Calculated properties

HSE06 run on (110)-oriented tetragonal CdSiN₂ surface (space group I4̄2d), terminated by N over CdSi, from the bulk band edges finished: IP = 6.42 eV
r2SCAN+rVV10 run on (102̄)-oriented monoclinic Bi₃SbTe₆ surface (space group P2₁/m), terminated by Te over Te and SbTe₂, from the bulk band edges finished: IP = 5.14 eV
HSE06 run on (011̄2)-oriented rhombohedral BaAl₂Sb₂O₇ surface (space group R32), terminated by SbO over O, from the bulk band edges finished: IP = 6.56 eV
r2SCAN+rVV10 run on (010)-oriented monoclinic C₁₀H₁₈MnN₂O₈ surface (space group P2₁/c), terminated by 2 H (out of 3 H) over CH (out of CH₂O), H, HN, CH, HO (out of CH₂O), CO, H (out of 3 H) and CO₂, from the bulk band edges finished: IP = 3.74 eV
r2SCAN run on ZnMnS2 (space group P3m1), (11-20) surface, ending in ZnMnS2 over ZnMnS2, from the bulk band edges finished: IP = 5.92 eV
HSE06 run on (001)-oriented orthorhombic Sr₂LaTa₃O₁₁ surface (space group Immm), terminated by Sr over 2 O, from the bulk band edges finished: IP = 7.50 eV
r2SCAN+rVV10 run on (101)-oriented stibnite Sb₂S₃ surface, terminated by S over S, from the bulk band edges finished: IP = 6.09 eV
HSE06 run on (110)-oriented monoclinic Cu₂HgGeTeS₃ surface (space group Cm), terminated by half a plane of Hg over S, from the bulk band edges finished: IP = 5.61 eV
r2SCAN run on (0001)-oriented hexagonal Ba₃Nb₆Si₄O₂₆ surface (space group P6̄2m), terminated by Ba₃O₃ over 6 O, from the bulk band edges finished: IP = 3.64 eV
r2SCAN run on K2MoO3S (space group C2/m), (20-1) surface, ending in K over KOS, from the bulk band edges finished: IP = 4.85 eV
r2SCAN run on RbScO2 (space group R-3m), (10-14) surface, ending in O over RbSc, from the bulk band edges finished: IP = 3.83 eV
r2SCAN run on (001)-oriented monoclinic Ca₂ZrSi₄O₁₂ surface (space group P2₁/m), terminated by O over 2 O, from the bulk band edges finished: IP = 7.07 eV
HSE06 run on (110)-oriented orthorhombic Mg₂CdSeS₂ surface (space group Cmc2₁), terminated by MgS over CdSe, from the bulk band edges finished: IP = 7.08 eV
HSE06 run on (011)-oriented monoclinic Y₂IrO₆ surface (space group P2₁/c), terminated by O over Y, O and O, from the bulk band edges finished: IP = 6.17 eV
r2SCAN+U run on ZnFeF4 (space group Cmmm), (110) surface, ending in F over Fe, from the bulk band edges finished: IP = 6.01 eV
HSE06 run on zinc-blende CdTe (space group F-43m), (100) surface, ending in half a plane of Cd over Te, from the bulk band edges finished: IP = 5.53 eV; vs expt.: CdTe (F-43m): ionisation energy = 5.9 eV (photoemission threshold)